| compound | symmetry | theory | r2SCAN electronic dielectric constant |
|---|---|---|---|
| ZnS2 | P-421m | DFT (r2SCAN) | 5.09 |
| cubic perovskite CsMgCl3 | Pm-3m | DFT (r2SCAN) | 2.89 |
| Li2WO4 | I-42d | DFT (r2SCAN) | 2.80 |
| CaPb2I6 | R-3m | DFT (r2SCAN) | 4.94 |
| γ-Na2MoO4 | - | DFT (r2SCAN) | 2.65 |
| Na2SiTeO6 | P-1 | DFT (r2SCAN) | 3.01 |